Computed values

With DFT-PBEsol, we obtain for HfNb2 in No. 164 an average DOS within approximately ±0.4 eV of the Fermi level of 1.452 states/eV per atom.